Simulation summary

monoclinic Al2 Sn4 Sr3 in C2/m | r2SCAN meta-GGA | first-neighbor distance r(Al–Sn) 2.74 Å | first-neighbor distance r(Sr–Sn) 3.33 Å
HgCoV2O7 in C2 | r2SCAN+U | formation energy -1.8 eV/atom
hexagonal In3 La10 Sn3 in P-62m | r2SCAN meta-GGA | net spin magnetisation including spin-orbit coupling 4.68 μB per formula unit
Sr6YGa(BO3)6 in R-3 | r2SCAN + spin-orbit coupling | valence-band spin splitting Δv 0.00 meV | VB spin-splitting coefficient α 0.00 eV Å | spin splitting ΔCB 0.00 meV | conduction-band spin-splitting coefficient α 0.00 eV Å